When Ag2LiH6 (P321) ((10-10) in-plane biaxial strain of -3%) is calculated with LDA, the atomic volume is 8.2 Å3/atom.
When SnReS2Se2 (P-6m2) is calculated with LDA, the atomic volume is 20.4 Å3/atom.
We ran PET-OMat-S (machine-learned potential) on ZrTi3Si2Ge2 (Pm) (-0.5% biaxial strain in the (001) plane) and found that its atomic volume is 16.2 Å3/atom.
We ran GGA-PBEsol on SnSi3C2Ge2 (Pmm2) (+0.75% strain applied along the [010] axis) and found that its atomic volume is 16.3 Å3/atom.
When VMoNb2O8 (Cmm2) is calculated with r²SCAN (remark: not the ground state; doubtful), the atomic volume is 11.2 Å3/atom.
When Ge2Ga2Te5 (P-3m1) ((0001) in-plane biaxial strain of +1.2%) is calculated with rVV10, the atomic volume is 28.8 Å3/atom.
We ran MACE-MPA-0 (machine-learned potential) on ordered InP0.5As0.5 (R3m) ((11-20) in-plane biaxial strain of +1.2%) and found that its atomic volume is 28.5 Å3/atom.
We ran GGA-PBEsol on PdCoFe2 (Pmmm) and found that its atomic volume is 12.1 Å3/atom.